Relaxed structures from a DFT study of interstitial Ni at the Ga core of the perfect 60° dislocation in GaAs (F-43m)

They can include metastable forms and reference structures, such as a clean host or a free molecule. Learned potentials proposed many of the starting structures, and made any amorphous part.

The defect in the dipole's cell (As288Ga288Ni, charge -2), relaxed in r2SCAN:
577
Lattice="18.9511 -19.7375 -0.8986 22.6495 19.7375 0.508 0 0 16.0337" pbc="T T T"
As 24.743 -0.431 -0.208
Ga 26.975 0.458 -0.208
As 22.974 -3.712 0.011
Ga 18.32 -2.879 -0.001
Ga 25.269 -2.86 0.011
Ni 31.468 -1.06 0.007
Ga 23.163 -6.17 0.138
As 16.087 -3.758 0.085
As 30.229 -3.088 0.121
As 20.66 -16.855 0.206
Ga 23.035 -16.016 0.204
As 23.198 -13.547 0.234
As 25.618 -10.245 0.228
Ga 20.919 -9.451 0.22
As 20.858 -6.993 0.161
As 27.991 -6.835 0.198
Ga 16.255 -6.2 0.222
Ga 30.344 -5.763 0.244
Ga 16.139 -16.025 0.259
As 16.28 -13.575 0.323
Ga 18.579 -12.739 0.262
Ga 25.562 -12.739 0.251
As 18.617 -10.285 0.264
Ga 27.965 -9.367 0.267
Ga 14.054 -9.497 0.384
As 14.002 -7.072 0.387
Ga 11.643 -3.023 0.412
As 11.139 -0.647 0.385
As 11.773 -10.314 0.509
Ga 33.145 -2.631 0.474
Ga 9.472 -6.378 0.619
Ga 36.047 0.476 0.621
As 7.162 -7.062 0.724
As 9.471 -3.993 0.741
As 40.465 -0.433 0.654
As 33.694 -0.238 0.819
As 36.489 2.894 0.831
Ga 5.178 -2.856 0.874
Ga 1.225 0.443 1.043
Ga 32.094 3.899 1.021
Ga 34.42 7.011 0.959
As 5.721 -0.438 1.071
Ga 8.143 0.337 1.067
As 8.826 2.754 1.138
As 32.114 6.304 1.059
As 29.88 3.005 1.179
Ga 29.812 10.264 1.166
Ga 11.357 3.47 1.268
As 11.316 6.026 1.251
Ga 13.65 6.953 1.329
Ga 27.567 7.05 1.255
As 13.656 9.478 1.275
As 27.522 9.476 1.267
Ga 25.339 13.584 1.341
Ga 30.336 0.573 1.369
Ga 25.446 3.735 1.432
As 18.403 6.157 1.416
As 25.307 6.184 1.37
Ga 20.712 6.983 1.414
As 20.671 9.445 1.38
Ga 16.008 10.287 1.35
Ga 22.978 10.28 1.357
As 23.034 12.738 1.379
As 16.077 12.769 1.352
Ga 18.437 13.564 1.392
As 18.65 16.026 1.448
As 25.514 16.039 1.416
As 14.438 -0.54 1.549
As 16.245 2.844 1.47
As 23.2 2.864 1.528
Ga 18.55 3.691 1.504
Ga 21.018 16.868 1.459
Ga 16.665 0.392 1.675
As 21.328 -0.438 1.768
Ga 23.582 0.421 1.765
As 28.151 -0.287 1.87
As 19.497 -3.717 2.027
Ga 21.77 -2.879 1.989
As 26.533 -3.647 2.065
Ga 14.924 -2.929 2.072
Ga 28.825 -2.662 2.089
Ga 19.543 -16.022 2.218
Ga 22.039 -12.729 2.238
As 22.088 -10.265 2.226
Ga 24.417 -9.442 2.22
As 17.408 -7.018 2.227
As 24.377 -6.972 2.157
Ga 19.685 -6.172 2.159
Ga 26.701 -6.111 2.173
As 17.212 -16.881 2.251
As 19.711 -13.563 2.259
Ga 15.166 -12.741 2.342
As 29.121 -10.279 2.286
Ga 17.472 -9.465 2.274
As 31.476 -6.813 2.279
As 15.19 -10.304 2.373
Ga 12.863 -6.274 2.409
As 12.745 -3.859 2.396
Ga 10.631 -9.538 2.536
Ga 33.864 -6.101 2.45
As 34.065 -3.628 2.514
As 10.609 -7.136 2.595
Ga 36.483 -2.852 2.562
As 37.017 -0.424 2.654
Ga 39.383 0.419 2.668
Ga 6.078 -6.215 2.753
Ga 8.464 -3.096 2.787
Ga 32.372 0.703 2.757
As 6.165 -3.781 2.851
Ga 35.424 3.762 2.858
As 35.529 6.191 2.94
As 2.294 -0.415 3.042
As 33.141 3.043 2.996
As 9.055 -0.727 3.091
Ga 4.666 0.44 3.075
As 5.215 2.871 3.105
Ga 7.659 3.635 3.136
Ga 30.982 7.083 3.086
As 30.96 9.492 3.145
Ga 28.779 3.839 3.176
As 7.765 6.13 3.16
As 28.711 6.265 3.239
Ga 10.141 6.925 3.231
Ga 12.486 10.383 3.248
As 12.664 2.717 3.311
Ga 26.4 10.294 3.286
As 26.431 12.733 3.329
Ga 13.141 0.243 3.43
Ga 14.983 3.651 3.43
As 14.875 6.14 3.358
As 21.879 6.162 3.426
Ga 17.207 6.975 3.405
Ga 24.162 7.003 3.376
As 17.183 9.451 3.364
As 24.114 9.454 3.355
Ga 19.514 10.267 3.384
As 19.582 12.733 3.395
Ga 21.91 13.566 3.393
Ga 24.448 16.888 3.437
As 19.757 2.863 3.537
As 26.574 2.939 3.467
Ga 22.036 3.704 3.515
As 22.115 16.024 3.454
As 17.879 -0.441 3.731
Ga 20.139 0.414 3.732
As 24.769 -0.418 3.822
Ga 26.982 0.529 3.788
As 22.984 -3.703 4.027
Ga 18.321 -2.877 4.01
Ga 25.282 -2.851 4.029
Ga 23.17 -6.164 4.146
As 16.087 -3.755 4.096
As 30.317 -3.388 4.149
As 20.656 -16.856 4.214
Ga 23.032 -16.019 4.212
As 23.193 -13.551 4.242
As 25.608 -10.258 4.235
Ga 20.92 -9.45 4.228
As 20.863 -6.99 4.17
As 27.957 -6.89 4.203
Ga 16.258 -6.196 4.231
Ga 16.115 -16.042 4.266
As 16.271 -13.586 4.33
Ga 18.573 -12.744 4.27
Ga 25.556 -12.749 4.258
As 18.617 -10.287 4.273
Ga 27.954 -9.405 4.273
Ga 30.302 -5.932 4.263
Ga 14.061 -9.488 4.392
As 14.005 -7.064 4.397
Ga 11.643 -3.022 4.42
As 11.14 -0.646 4.395
As 11.78 -10.298 4.519
Ga 32.873 -2.7 4.479
Ga 9.473 -6.377 4.627
As 7.163 -7.062 4.732
As 9.471 -3.992 4.748
As 40.458 -0.435 4.663
As 33.504 -0.29 4.684
Ga 35.909 0.436 4.654
As 36.458 2.861 4.835
Ga 5.181 -2.859 4.882
Ga 32.132 3.964 5.017
Ga 34.435 7.03 4.966
As 5.728 -0.441 5.077
Ga 8.148 0.335 5.074
Ga 1.221 0.443 5.051
As 8.828 2.753 5.145
As 32.123 6.355 5.077
As 29.889 3.131 5.202
Ga 29.816 10.263 5.173
Ga 11.357 3.47 5.276
As 11.315 6.025 5.257
Ga 13.649 6.952 5.335
Ga 27.57 7.053 5.259
As 13.655 9.477 5.275
As 27.525 9.478 5.275
As 18.403 6.158 5.425
As 25.307 6.196 5.385
Ga 20.713 6.983 5.425
As 20.673 9.444 5.389
Ga 16.006 10.286 5.358
Ga 22.979 10.279 5.366
As 23.036 12.736 5.388
As 16.074 12.77 5.357
Ga 18.435 13.565 5.4
Ga 25.342 13.579 5.351
As 25.517 16.034 5.425
As 16.245 2.845 5.48
As 23.2 2.867 5.542
Ga 18.551 3.692 5.514
Ga 25.438 3.754 5.458
As 18.649 16.027 5.458
Ga 21.018 16.866 5.47
As 14.435 -0.539 5.558
Ga 16.661 0.394 5.686
As 21.334 -0.435 5.783
As 28.254 -0.338 5.81
Ga 23.589 0.425 5.778
As 19.5 -3.714 6.037
Ga 21.774 -2.876 6.002
Ga 30.278 0.894 6.001
As 26.594 -3.637 6.065
Ga 14.922 -2.927 6.08
Ga 28.95 -2.744 6.106
Ga 19.538 -16.023 6.224
Ga 22.038 -12.728 6.246
As 22.09 -10.262 6.235
Ga 24.421 -9.439 6.23
As 17.411 -7.016 6.235
As 24.384 -6.965 6.166
Ga 19.688 -6.169 6.167
Ga 26.713 -6.113 6.185
As 17.204 -16.882 6.257
As 19.709 -13.563 6.267
As 29.118 -10.295 6.297
Ga 17.475 -9.463 6.283
As 31.474 -6.858 6.301
Ga 15.171 -12.739 6.35
As 15.192 -10.303 6.381
Ga 12.864 -6.27 6.419
As 12.743 -3.857 6.405
Ga 10.634 -9.531 6.548
Ga 33.857 -6.105 6.451
As 34.02 -3.625 6.488
As 10.61 -7.131 6.605
Ga 36.459 -2.855 6.558
As 36.987 -0.427 6.653
Ga 39.366 0.419 6.668
Ga 32.572 0.702 6.744
Ga 6.08 -6.219 6.763
Ga 8.465 -3.097 6.796
As 6.167 -3.784 6.86
Ga 35.449 3.772 6.863
As 35.533 6.199 6.949
As 2.303 -0.417 7.042
As 33.161 3.067 6.99
As 9.053 -0.728 7.101
Ga 4.672 0.439 7.078
As 5.215 2.869 7.112
Ga 7.659 3.632 7.144
Ga 30.992 7.102 7.11
Ga 28.768 3.895 7.234
As 7.763 6.125 7.168
Ga 10.14 6.914 7.241
As 30.962 9.507 7.161
As 12.663 2.716 7.319
As 28.712 6.305 7.263
Ga 26.405 10.284 7.301
Ga 12.488 10.351 7.261
As 26.434 12.726 7.339
Ga 13.139 0.243 7.439
Ga 14.981 3.651 7.438
As 14.873 6.139 7.365
As 21.881 6.162 7.437
Ga 17.205 6.974 7.413
Ga 24.163 7.009 7.392
As 17.182 9.449 7.37
As 24.115 9.457 7.367
Ga 19.513 10.266 7.391
As 19.582 12.73 7.4
Ga 21.911 13.563 7.4
Ga 24.451 16.888 7.443
As 19.758 2.864 7.547
As 26.594 2.92 7.467
Ga 22.038 3.705 7.529
As 22.119 16.02 7.46
As 17.879 -0.439 7.739
Ga 20.139 0.416 7.742
As 24.82 -0.419 7.814
Ga 27.054 0.504 7.777
As 23.006 -3.697 8.029
Ga 18.316 -2.876 8.016
Ga 25.318 -2.856 8.032
As 16.085 -3.755 8.102
As 20.658 -16.856 8.218
Ga 23.033 -16.019 8.218
As 23.193 -13.551 8.249
As 25.607 -10.26 8.245
Ga 20.922 -9.448 8.237
As 20.867 -6.987 8.178
As 27.956 -6.897 8.218
Ga 16.257 -6.197 8.239
Ga 23.175 -6.16 8.155
As 30.335 -3.409 8.196
Ga 16.12 -16.041 8.276
As 16.273 -13.585 8.34
Ga 25.556 -12.751 8.266
Ga 18.575 -12.742 8.279
As 18.619 -10.285 8.282
Ga 27.954 -9.413 8.284
Ga 30.304 -5.96 8.28
Ga 14.06 -9.49 8.401
As 14.004 -7.066 8.405
Ga 11.642 -3.022 8.431
As 11.138 -0.647 8.405
As 11.779 -10.302 8.528
Ga 32.893 -2.731 8.495
Ga 9.472 -6.377 8.638
As 40.473 -0.44 8.647
As 7.162 -7.062 8.746
As 33.523 -0.314 8.716
Ga 35.934 0.436 8.674
As 9.47 -3.992 8.76
As 36.461 2.864 8.847
Ga 5.184 -2.858 8.889
Ga 1.231 0.442 9.047
Ga 32.133 3.942 9.036
Ga 34.434 7.026 8.978
As 5.726 -0.44 9.086
Ga 8.146 0.335 9.083
As 32.125 6.338 9.089
As 8.827 2.752 9.154
As 29.896 3.102 9.232
Ga 29.814 10.263 9.192
Ga 11.356 3.466 9.285
As 11.314 6.019 9.267
Ga 13.65 6.945 9.346
Ga 27.574 7.04 9.3
As 13.654 9.466 9.29
As 27.526 9.47 9.296
As 18.401 6.157 9.432
As 25.311 6.186 9.392
Ga 20.711 6.983 9.432
As 20.672 9.444 9.396
Ga 16.004 10.281 9.363
Ga 22.978 10.279 9.376
As 23.037 12.735 9.395
As 16.069 12.766 9.359
Ga 18.432 13.558 9.403
Ga 25.342 13.582 9.356
As 25.522 16.036 9.429
As 16.242 2.845 9.487
As 23.214 2.864 9.548
Ga 18.548 3.691 9.522
Ga 25.459 3.741 9.473
As 18.638 16.019 9.451
Ga 21.014 16.863 9.469
As 14.432 -0.54 9.566
Ga 16.657 0.394 9.693
As 21.352 -0.432 9.778
As 28.272 -0.34 9.843
Ga 23.616 0.423 9.777
As 19.499 -3.713 10.037
Ga 21.773 -2.875 9.998
As 26.598 -3.637 10.081
Ga 14.921 -2.929 10.089
Ga 28.957 -2.748 10.146
Ga 30.292 0.887 10.132
Ga 19.546 -16.021 10.231
As 22.091 -10.262 10.243
Ga 24.422 -9.439 10.24
As 17.411 -7.016 10.243
As 24.385 -6.964 10.176
Ga 19.687 -6.168 10.174
Ga 26.714 -6.113 10.201
As 17.215 -16.881 10.263
As 19.713 -13.561 10.275
Ga 22.041 -12.727 10.255
As 29.118 -10.296 10.309
Ga 17.474 -9.463 10.291
As 31.474 -6.86 10.32
Ga 15.172 -12.739 10.361
As 15.192 -10.303 10.39
Ga 12.862 -6.274 10.428
As 12.742 -3.86 10.414
Ga 33.861 -6.114 10.457
As 34.028 -3.639 10.508
Ga 10.631 -9.538 10.558
As 10.608 -7.136 10.615
Ga 36.474 -2.868 10.564
As 37.057 -0.447 10.631
Ga 39.412 0.418 10.656
Ga 6.077 -6.214 10.773
Ga 8.463 -3.096 10.807
Ga 32.615 0.714 10.78
As 6.164 -3.78 10.87
Ga 35.456 3.775 10.878
As 2.3 -0.415 11.049
As 33.169 3.076 11.014
As 35.533 6.199 10.961
As 9.052 -0.727 11.111
Ga 4.669 0.439 11.086
As 5.215 2.87 11.119
Ga 30.99 7.082 11.128
Ga 7.658 3.632 11.152
As 7.763 6.125 11.177
As 30.962 9.49 11.172
As 12.663 2.716 11.329
Ga 28.831 3.822 11.341
As 28.726 6.252 11.289
Ga 10.14 6.913 11.25
Ga 12.488 10.35 11.274
Ga 26.397 10.297 11.307
As 26.429 12.735 11.347
Ga 13.139 0.242 11.449
Ga 14.981 3.651 11.448
As 14.873 6.139 11.377
As 21.879 6.159 11.442
Ga 17.205 6.973 11.42
Ga 24.162 6.999 11.4
As 17.182 9.448 11.377
As 24.113 9.451 11.374
Ga 19.513 10.264 11.398
As 19.584 12.728 11.403
Ga 21.912 13.564 11.406
Ga 24.455 16.889 11.446
As 19.758 2.862 11.55
As 26.606 2.926 11.484
Ga 22.038 3.702 11.532
As 22.124 16.021 11.458
As 17.88 -0.442 11.74
Ga 20.14 0.413 11.737
As 24.816 -0.417 11.818
Ga 27.049 0.519 11.805
As 22.981 -3.702 12.026
Ga 18.319 -2.879 12.022
Ga 25.281 -2.859 12.028
As 16.085 -3.759 12.11
As 20.661 -16.855 12.227
Ga 23.035 -16.018 12.227
Ga 20.921 -9.449 12.245
As 20.863 -6.989 12.186
As 27.957 -6.892 12.232
Ga 16.253 -6.201 12.247
Ga 23.169 -6.163 12.163
As 30.318 -3.392 12.232
Ga 16.131 -16.038 12.284
As 16.277 -13.584 12.348
As 23.195 -13.551 12.258
Ga 18.578 -12.742 12.288
Ga 25.557 -12.749 12.275
As 18.618 -10.286 12.29
As 25.608 -10.259 12.255
Ga 27.954 -9.406 12.294
Ga 30.303 -5.937 12.292
Ga 14.051 -9.501 12.41
As 14 -7.074 12.413
Ga 11.642 -3.023 12.439
As 11.137 -0.647 12.414
As 11.769 -10.321 12.537
Ga 32.908 -2.732 12.521
Ga 9.471 -6.378 12.646
Ga 36.035 0.43 12.641
As 33.675 -0.351 12.658
As 40.476 -0.435 12.661
As 7.161 -7.062 12.752
As 9.47 -3.993 12.768
Ga 5.178 -2.856 12.899
As 36.48 2.864 12.854
Ga 34.413 7.002 12.99
As 5.722 -0.438 13.096
Ga 8.143 0.337 13.093
Ga 1.232 0.443 13.058
Ga 32.064 3.876 13.062
As 32.107 6.285 13.104
As 8.826 2.754 13.163
Ga 29.812 10.264 13.196
As 29.919 2.834 13.302
Ga 11.356 3.469 13.294
As 11.315 6.025 13.278
Ga 27.566 7.055 13.29
As 13.655 9.477 13.306
As 27.52 9.48 13.293
As 18.402 6.157 13.44
As 25.31 6.178 13.398
Ga 13.649 6.952 13.357
Ga 20.711 6.982 13.441
As 20.671 9.444 13.405
Ga 16.008 10.281 13.371
Ga 22.977 10.28 13.383
As 23.033 12.737 13.404
As 16.081 12.763 13.363
Ga 18.442 13.558 13.409
Ga 25.338 13.585 13.367
As 18.672 16.018 13.448
As 25.514 16.039 13.441
As 16.244 2.844 13.495
Ga 18.55 3.691 13.528
Ga 25.452 3.727 13.491
Ga 21.034 16.866 13.47
As 14.437 -0.541 13.574
As 23.203 2.863 13.552
Ga 16.664 0.392 13.699
As 21.334 -0.438 13.778
Ga 23.591 0.42 13.772
As 28.197 -0.333 13.86
As 19.497 -3.717 14.048
Ga 21.77 -2.879 14.008
As 26.515 -3.66 14.065
Ga 14.923 -2.93 14.097
Ga 28.817 -2.718 14.117
Ga 19.549 -16.022 14.241
Ga 24.415 -9.444 14.249
As 24.372 -6.976 14.183
Ga 19.684 -6.172 14.182
Ga 26.695 -6.12 14.212
As 17.22 -16.878 14.275
As 19.713 -13.563 14.284
Ga 22.04 -12.73 14.264
As 22.087 -10.267 14.252
As 29.122 -10.278 14.32
Ga 17.47 -9.467 14.299
As 17.407 -7.02 14.251
As 31.488 -6.816 14.332
Ga 15.166 -12.747 14.367
As 15.188 -10.309 14.398
Ga 12.863 -6.275 14.435
As 12.744 -3.86 14.421
Ga 33.886 -6.113 14.465
As 34.108 -3.645 14.496
Ga 30.355 0.486 14.503
Ga 10.629 -9.54 14.563
As 10.609 -7.137 14.621
Ga 36.519 -2.869 14.557
As 37.065 -0.441 14.652
Ga 39.415 0.42 14.678
Ga 32.786 0.605 14.7
Ga 6.076 -6.215 14.78
Ga 8.463 -3.096 14.814
As 6.163 -3.78 14.878
Ga 35.437 3.754 14.881
As 33.158 3.012 15.013
As 35.527 6.183 14.966
As 9.051 -0.726 15.119
As 2.294 -0.412 15.064
Ga 4.665 0.441 15.098
As 5.215 2.872 15.129
Ga 30.975 7.082 15.122
Ga 7.659 3.636 15.162
Ga 28.811 3.848 15.228
As 7.765 6.131 15.186
As 30.96 9.491 15.174
As 12.665 2.716 15.337
As 28.704 6.27 15.268
Ga 10.142 6.925 15.261
Ga 26.398 10.293 15.313
Ga 12.488 10.38 15.289
As 14.875 6.139 15.385
Ga 17.207 6.975 15.43
Ga 24.163 7.002 15.402
As 17.182 9.452 15.388
As 24.112 9.453 15.38
Ga 19.513 10.267 15.408
As 19.581 12.733 15.418
As 26.429 12.733 15.355
Ga 21.909 13.567 15.417
Ga 13.143 0.242 15.456
As 26.605 2.9 15.487
Ga 14.983 3.651 15.456
Ga 22.035 3.701 15.54
As 21.879 6.159 15.45
As 22.115 16.025 15.476
Ga 24.447 16.891 15.461
As 19.756 2.861 15.559
Ga 20.143 0.413 15.749
As 17.882 -0.442 15.751
